First-principles data

According to LAK on r²SCAN geometries, an O atom (bonded to 2 In and 2 Ga; 3.44 Å from the defect) at an O vacancy holding one H (charge -1; as H on metal; the missing O was bonded to 3 In and 1 Zn; nearest metals Zn at 1.7 Å, In at 2.0 Å, In at 2.3 Å, In at 2.3 Å and Zn at 3.0 Å) in amorphous InGaZnO4 (remark: such values missed their lab check; a learned potential made the glass; it may ionize in a larger cell; metals trap two of the electrons, and in HSE06 such forms are almost never as stable as charge +1) has a ¹⁷O C_Q of 2.22 MHz.